First-principles data

B2 WMo in Pm-3m, Nb substituting for W, 25% Nb / r2SCAN+rVV10 / density of states within about 0.4 eV of the Fermi energy: 0.470 states/eV per atom
trigonal SnSi4C3Ge2 in P3m1, neutral Si antisite on the C site (next to 3 Si and 1 Sn), 30-atom cell / r²SCAN / density of states within about 0.4 eV of the Fermi energy: 0.135 states/eV per atom
Pt2S3 in C2/m, B substituting for S (site 3 of 3), 1 in 18 / r2SCAN+D3(BJ) / density of states within about 0.4 eV of the Fermi energy: 0.191 states/eV per atom
tetragonal Zn6ScY in P4/mmm, neutral Y antisite on the Sc site, 32-atom cell / r2SCAN+SOC / density of states within about 0.4 eV of the Fermi energy: 0.275 states/eV per atom
monoclinic ordered Mg0.5Hg0.5SnTe2 in P2/m, neutral vacancy on the Sn sublattice (site 2 of 2), 32-atom cell / AM05 / density of states within about 0.4 eV of the Fermi energy: 0.286 states/eV per atom
CsCl-type RuTi, Mg dopant on a Ru site, 1 in 16 / r2SCAN+SOC / density of states within about 0.4 eV of the Fermi energy: 0.303 states/eV per atom
rhombohedral Zr5S8 in R-3m, neutral vacancy on the S sublattice (4-fold site), 26-atom cell / r²SCAN / density of states within about 0.4 eV of the Fermi energy: 0.374 states/eV per atom
tetragonal Al2Co2RhIrTi2 in P-4m2, neutral Al antisite on the Co site (site 1 of 2), 32-atom cell / HSE06 / density of states within about 0.4 eV of the Fermi energy: 0.241 states/eV per atom / spin polarisation in the vicinity of the Fermi level: 95.01 % / total spin moment per cell: 8 μB / maximum site-projected spin moment: 1.648 μB
tetragonal PtMn2Cr in P4/mmm / PBEsol (remark: doubtful) / density of states within about 0.4 eV of the Fermi energy: 0.935 states/eV per atom / spin polarisation in the vicinity of the Fermi level: -28.90 % / maximum site-projected spin moment: 2.078 μB
tetragonal Sn3Pt12Sc in P4/mmm, neutral vacancy on the Pt sublattice (site 5 of 5), 32-atom cell / vdW-DF3-opt1 / density of states within about 0.4 eV of the Fermi energy: 0.442 states/eV per atom
monoclinic CoZr2S4 in Cm, P dopant on a S site (site 4 of 4), 5% P / r²SCAN / density of states within about 0.4 eV of the Fermi energy: 0.222 states/eV per atom / spin polarisation in the vicinity of the Fermi level: -62.90 % / total spin moment per cell: 6.025 μB / maximum site-projected spin moment: 1.708 μB
cubic InPdBa in P2_13 / PBEsol / density of states within about 0.4 eV of the Fermi energy: 0.656 states/eV per atom / modulus of rigidity (Hill average): 7.09 GPa / E_Hill: 20.09 GPa / single-crystal elastic constant C11: 50.54 GPa / single-crystal elastic constant C12: 35.62 GPa / single-crystal elastic constant C44: 6.85 GPa
cubic Ir3Fe in Pm-3m, Pb dopant on a Fe site, 1 in 8 / SCAN+rVV10 / density of states within about 0.4 eV of the Fermi energy: 0.892 states/eV per atom / spin polarisation in the vicinity of the Fermi level: 27.38 % / total spin moment per cell: 24.05 μB / maximum site-projected spin moment: 3.231 μB
Zr15C10N2O3 in P-1, far pair / PBEsol / density of states within about 0.4 eV of the Fermi energy: 0.297 states/eV per atom
hexagonal FeZr6Sb2 in P-62m / PBEsol / density of states within about 0.4 eV of the Fermi energy: 0.948 states/eV per atom
Ti5Rh3 in Im-3m, neutral Rh vacancy, 32-atom cell / HSE06 / density of states within about 0.4 eV of the Fermi energy: 0.823 states/eV per atom